Calculated properties

formula  space group  functional  bulk modulus [GPa]
Ga15V48BC16  Pmm2  r²SCAN  199
AgTm6Te2  P-62m  r²SCAN  66
Zn6Mg7TlTe7Se7  R3  r²SCAN  46
Hf2Nd2O7 pyrochlore  -  r²SCAN  183
InPt2Na2  P-3m1  r2SCAN+rVV10  62
ZrHf4Pb5O15  R-3  r²SCAN  36
Ge7Si25  P1  r²SCAN  92
Ti15Na2N18  P-31m  r²SCAN  180
PtCu2Be9  P-4m2  r²SCAN  154
Cr4FeZnO8  F222  r2SCAN+U  196
AuPt15Ni16Ge7Si24B  P1  r²SCAN  173
Sn2GeI6  Fddd  r2SCAN+rVV10  15